Simulation summary

A surface N atom (bonded to H and 2 Si, and to Hf of the adsorbate; donating an H bond to N; 0.9 Å below the adsorbate-free surface's top heavy atom) beside reacted HfBr4 (split into Br3Hf (on N) and Br (on Si)) on a-Si₃N₄ with 4.3 NH₂/nm² and 4.3 NH/nm² (adsorbed at a surface density of 0.86 × 10¹⁴ per cm²) was studied in r2SCAN+rVV10 (remark: one small patch, and a learned potential made the glass; the surface is metastable, as it has a lower form; other products may be lower), where its bond length N-H equals 1.03 Å, its shortest bond length N-Si equals 1.77 Å, its longest bond length N-Si equals 1.84 Å, its bond length N-Hf (to the adsorbate) equals 2.16 Å and its hydrogen-bond length from H to its acceptor (donated to N) equals 2.37 Å.